Computed values

As measured, Sc2S3 (Fddd) has a density of 2.91 g/cm³. At the DFT (r2SCAN) level, monoclinic scandium(III) sulfide [P21/m] shows a density of 2.832 g/cm³, a mean distance to the nearest neighbour of 2.510 Å, a lattice constant a of 6.446 Å, a lattice constant b of 3.719 Å, a lattice constant c of 9.299 Å and a β of the conventional cell of 101.7 °. According to DFT (PBEsol), monoclinic GeSn [C2/m] (at a pressure of 2 GPa) has a lowest optical phonon at the zone centre (negative if imaginary) of 36.92 cm⁻¹. At the DFT (PBEsol) level, trigonal As2Ga3In3Sb4 [P3m1] shows an energy of formation of -0.09 eV/atom. At the rVV10 level, monoclinic Au2Br3Cl [Pm] (remark: without LO-TO splitting) shows a top optical phonon of 214 cm-1. At the DSH level, Zr2Ta3Nb3O12 [P1] shows a calculated band gap of 2.29 eV. According to PET-OMat-S+D3(BJ) (machine-learned potential), tetragonal barium triselenide [P4/mbm] has a bulk modulus of 45 GPa. At the hybrid DFT (HSE06) level, hexagonal Al2GaPtSr2 [P-6m2] (remark: doubtful: it includes the strain energy of another functional's geometry) shows an energy of formation of -0.61 eV/atom. At the DFT (r2SCAN) level, tetragonal NbPdSi [I4mm] shows an energy of formation of -0.41 eV/atom. According to hybrid DFT (HSE06), tetragonal GaPd2Sc [P4/mmm] has a lowest optical phonon at the zone centre (negative if imaginary) of 91.77 cm⁻¹. At the r²SCAN+rVV10 level, hexagonal CdCo3Ge2 [P6/mmm] shows a net moment of 0.54 μB/atom. At the DFT (r2SCAN) level, hexagonal Al3Ca3In2Zn [P-62m] shows a phonon-limited resistivity at 300 K of 28.9 μΩ cm. At the DFT (r2SCAN) level, hexagonal Al3CoPt2Ti3 [P-62m] shows a lowest optical phonon at the zone centre (negative if imaginary) of 99.17 cm⁻¹.